## gaseous AlH(NiPr2)⁻, singlet, anion of: (diisopropylamido)hydridoaluminium
ωB97X-D3(BJ) results
Al-H distance (center to ligand): 1.702 Å
Al-N distance: 1.873 Å
H-Al-N angle: 98 degrees

## gaseous AlH3(SMe2), name: (dimethyl sulfide)trihydridoaluminium
ωB97X-D3(BJ) results
Al-H distance (center to ligand): 1.598 Å
Al-S distance: 2.428 Å
smallest H-Al-H angle: 117 degrees
largest H-Al-H angle: 119 degrees
smallest H-Al-S angle: 96 degrees
largest H-Al-S angle: 99 degrees

## AlF$_3$ + Si$_2$H$_6$ → AlHF$_2$ + SiH$_3$SiH$_2$F (gas-phase ligand exchange)
ωB97X-D3(BJ) results
Al-H distance (new bond in the first product): 1.56 Å
Al-H Mayer bond order (new bond in the first product): 0.97
Hirshfeld charge on the Al in the first product: 0.72 e
Si-F distance (new bond in the second product): 1.61 Å
Si-F Mayer bond order (new bond in the second product): 1.06
Hirshfeld charge on the Si at the reaction site in the second product: 0.33 e

## the gas-phase insertion AlH(CH3)2 + SiF2 → Al(SiHF2)(CH3)2
ωB97X-D3(BJ) results
Al-H distance (broken bond, in the product): 3.46 Å
Al-H Mayer bond order (broken bond, in the product): 0.00
Al-Si distance (new bond in the product): 2.47 Å
Al-Si Mayer bond order (new bond in the product): 0.86
Si-H distance (new bond in the product): 1.49 Å
Si-H Mayer bond order (new bond in the product): 0.93

## product complex of the vapor-phase ligand redistribution AlH(CH$_3$)$_2$ + SiH$_2$Cl$_2$ → Al(CH$_3$)$_2$Cl + SiH$_3$Cl, singlet
ωB97X-D3(BJ) results
Al-H distance (bond that the reaction breaks): 3.47 Å
Al-H Mayer bond order (bond that the reaction breaks): 0.00
Si-Cl distance (bond that the reaction breaks): 3.34 Å
Si-Cl Mayer bond order (bond that the reaction breaks): 0.06
Al-Cl distance (bond that the reaction forms): 2.15 Å
Al-Cl Mayer bond order (bond that the reaction forms): 1.02

## product complex of the vapor-phase ligand redistribution SiH$_2$Cl$_2$ + Al(C$_2$H$_5$)$_3$ → SiHCl$_2$CH$_2$CH$_3$ + AlH(C$_2$H$_5$)$_2$, singlet
ωB97X-D3(BJ) results
Al-H distance (bond that the reaction forms): 1.61 Å
Al-H Mayer bond order (bond that the reaction forms): 0.88

## gaseous AlH3(NMe3)
PBE0-D3(BJ) results
Al-H distance (centre to ligand): 1.604 Å
Al-N distance (centre to ligand): 2.051 Å
intrinsic atomic orbital charge on the central Al: 0.51 e
Bader charge on the central Al: 2.27 e

## the reactant complex of the gas-phase ligand exchange MoH2Cp2 + AlI3 → MoHCp2I + AlHI2, singlet
ωB97X-D3(BJ) results
Al-H distance (bond that the reaction forms): 1.95 Å
Al-H Mayer bond order (bond that the reaction forms): 0.18

## gaseous AlH2(PH3)⁺, singlet, cation of: dihydrido(phosphine)aluminium
ωB97X-D3(BJ) results
Al-H distance (center to ligand): 1.555 Å
Al-P distance: 2.462 Å
H-Al-H angle: 142 degrees
H-Al-P angle: 109 degrees

## gaseous AlH(OMe)2⁻, doublet, anion of: hydridodimethoxoaluminium
ωB97X-D3(BJ) results
remark: the ion is at best metastable
Al-H distance (center to ligand): 1.621 Å
Al-O distance (center to ligand): 1.771 Å
smallest H-Al-O angle: 108 degrees
largest H-Al-O angle: 109 degrees
O-Al-O angle: 112 degrees

## transition state of the gas-phase ligand exchange NbH3Cp2 + Al(CH3)3 → NbH2(CH3)Cp2 + AlH(CH3)2, singlet path
ωB97X-D3(BJ) results
Al-H distance (forming bond): 1.63 Å
Al-H Mayer bond order (forming bond): 0.58

## gaseous AlHF2⁺, doublet, cation of: difluorohydridoaluminium
ωB97X-D3(BJ) results
Al-H distance: 2.091 Å
Al-F distance (center to ligand): 1.599 Å
F-Al-F angle: 164 degrees
F-Al-H angle: 98 degrees

## gaseous AlHMe2⁻, doublet, anion of: hydridodimethylaluminium (DMAH)
ωB97X-D3(BJ) results
remark: the ion is at best metastable
Al-H distance (center to ligand): 1.643 Å
Al-C distance (center to ligand): 2.018 Å
C-Al-C angle: 110 degrees
C-Al-H angle: 111 degrees

## gaseous AlH(NHtBu)⁺, singlet, cation of: (tert-butylamido)hydridoaluminium
ωB97X-D3(BJ) results
Al-H distance (center to ligand): 1.546 Å
Al-N distance: 1.717 Å
H-Al-N angle: 165 degrees

## transition state of the gas-phase ligand exchange MoH2Cp2 + Al(CH3)2Cl → MoHCp2Cl + AlH(CH3)2, singlet path
ωB97X-D3(BJ) results
Al-H distance (forming bond): 1.63 Å
Al-H Mayer bond order (forming bond): 0.70

## reactant complex of the gas-phase ligand exchange MoH2Cp2 + Al(CH3)2Cl → MoHCp2Cl + AlH(CH3)2, singlet
ωB97X-D3(BJ) results
Al-H distance (bond that the reaction forms): 1.98 Å
Al-H Mayer bond order (bond that the reaction forms): 0.19

## TS(AlH(CH$_3$)$_2$ + Si$_2$H$_6$ → Al(SiH$_3$)(CH$_3$)$_2$ + SiH$_4$, gas-phase silylation), singlet path
ωB97X-D3(BJ) results
Al-H distance (breaking bond): 1.69 Å
Al-H Mayer bond order (breaking bond): 0.44
Si-Si distance (breaking bond): 2.65 Å
Si-Si Mayer bond order (breaking bond): 0.55
Al-Si distance (forming bond): 2.53 Å
Al-Si Mayer bond order (forming bond): 0.48

## gaseous AlH2(SH)⁺, doublet, cation of: dihydrido(sulfanyl)aluminium
ωB97X-D3(BJ) results
Al-H distance (center to ligand): 1.555 Å
Al-S distance: 2.393 Å
H-Al-H angle: 146 degrees
H-Al-S angle: 107 degrees

## the gas-phase ligand exchange Al(CH3CH(CH3)O)(CH3)2 + AlH3 → AlH(CH3)2 + AlH2(CH3CH(CH3)O)
ωB97X-D3(BJ) results
Al-H distance (new bond in the first product): 1.59 Å
Al-H Mayer bond order (new bond in the first product): 0.94
Hirshfeld charge on the Al in the first product: 0.55 e
Al-O distance (new bond in the second product): 1.69 Å
Al-O Mayer bond order (new bond in the second product): 1.18
Hirshfeld charge on the Al in the second product: 0.55 e

## gaseous AlH2(vinyl), name: dihydrido(vinyl)aluminium
ωB97X-D3(BJ) results
Al-H distance (center to ligand): 1.585 Å
Al-C distance (center to ligand): 1.937 Å
smallest C-Al-H angle: 117 degrees
largest C-Al-H angle: 122 degrees
H-Al-H angle: 121 degrees

## gas-phase ligand exchange Al(N(CH3)2)3 + BH3 → AlH(N(CH3)2)2 + BH2N(CH3)2
ωB97X-D3(BJ) results
Al-H distance (new bond in the first product): 1.58 Å
Al-H Mayer bond order (new bond in the first product): 0.98
Hirshfeld charge on the Al in the first product: 0.53 e
B-N distance (new bond in the second product): 1.39 Å
B-N Mayer bond order (new bond in the second product): 1.45
Hirshfeld charge on the B in the second product: 0.10 e

## the reactant complex of the gas-phase insertion AlH(CH3)2 + SiCl2 → Al(SiHCl2)(CH3)2, singlet
ωB97X-D3(BJ) results
Al-H distance (bond that the reaction breaks): 1.58 Å
Al-H Mayer bond order (bond that the reaction breaks): 0.96
Al-Si distance (bond that the reaction forms): 2.98 Å
Al-Si Mayer bond order (bond that the reaction forms): 0.09
Si-H distance (bond that the reaction forms): 3.95 Å
Si-H Mayer bond order (bond that the reaction forms): 0.00

## gaseous AlH2(nBu)⁻, doublet, anion of: butyldihydridoaluminium
ωB97X-D3(BJ) results
Al-H distance (center to ligand): 1.640 Å
Al-C distance (center to ligand): 2.022 Å
smallest C-Al-H angle: 110 degrees
largest C-Al-H angle: 111 degrees
H-Al-H angle: 111 degrees

## the transition state of the gas-phase abstraction AlH(CH3)2 + NH2 → Al(CH3)2 + NH3, doublet path
ωB97X-D3(BJ) results
Al-H distance (breaking bond): 1.81 Å
Al-H Mayer bond order (breaking bond): 0.64
N-H distance (forming bond): 1.35 Å
N-H Mayer bond order (forming bond): 0.35

## prereaction complex for the ligand exchange SiH$_3$N(CH$_3$)$_2$(g) + Al(CH$_3$)$_2$Cl(g) → SiH$_2$ClN(CH$_3$)$_2$(g) + AlH(CH$_3$)$_2$(g), singlet
ωB97X-D3(BJ) results
Al-H distance (bond that the reaction forms): 3.23 Å
Al-H Mayer bond order (bond that the reaction forms): 0.00

## prereaction complex for the ligand exchange AlH(CH$_3$)$_2$(g) + AlI$_3$(g) → Al(CH$_3$)$_2$I(g) + AlHI$_2$(g), singlet
ωB97X-D3(BJ) results
Al-H distance (bond that the reaction breaks): 1.58 Å
Al-H Mayer bond order (bond that the reaction breaks): 0.97
Al-I distance (bond that the reaction breaks): 2.59 Å
Al-I Mayer bond order (bond that the reaction breaks): 0.75
Al-I distance (bond that the reaction forms): 2.64 Å
Al-I Mayer bond order (bond that the reaction forms): 0.61

## gaseous AlH2Br, name: bromodihydridoaluminium
ωB97X-D3(BJ) results
Al-H distance (center to ligand): 1.572 Å
Al-Br distance: 2.250 Å
Br-Al-H angle: 118 degrees
H-Al-H angle: 125 degrees

## gas-phase ligand-exchange reaction AlCl3 + Si2H6 → AlHCl2 + SiH3SiH2Cl
ωB97X-D3(BJ) results
Al-H distance (new bond in the first product): 1.56 Å
Al-H Mayer bond order (new bond in the first product): 0.96
Hirshfeld charge on the Al in the first product: 0.54 e
Si-Cl distance (new bond in the second product): 2.06 Å
Si-Cl Mayer bond order (new bond in the second product): 1.11
Hirshfeld charge on the Si at the reaction site in the second product: 0.25 e

## gaseous AlH3(thf), name: trihydrido(tetrahydrofuran)aluminium
ωB97X-D3(BJ) results
Al-H distance (center to ligand): 1.600 Å
Al-O distance: 1.964 Å
smallest H-Al-H angle: 117 degrees
largest H-Al-H angle: 119 degrees
smallest H-Al-O angle: 99 degrees
largest H-Al-O angle: 100 degrees

## reaction of AlH(CH$_3$)$_2$ with H$_2$O$_2$ to form Al(CH$_3$)$_2$(OOH) and H$_2$ in the gas phase
ωB97X-D3(BJ) results
Al-H distance (reacting bond in the first reactant): 1.59 Å
Al-H Mayer bond order (reacting bond in the first reactant): 0.94
Hirshfeld charge on the Al in the first reactant: 0.55 e
H-O distance (reacting bond in the second reactant): 0.97 Å
H-O Mayer bond order (reacting bond in the second reactant): 0.98

## Ru (ruthenium) (space group No. 194), Al-H pair (Al on Ru's site and interstitial H), 96-site supercell
r2SCAN results
Al-H distance (in the most stable configuration found): 3.28 Å

## gaseous AlH(NEt2)⁺, singlet, cation of: (diethylamido)hydridoaluminium
ωB97X-D3(BJ) results
Al-H distance (center to ligand): 1.546 Å
Al-N distance: 1.723 Å
H-Al-N angle: 170 degrees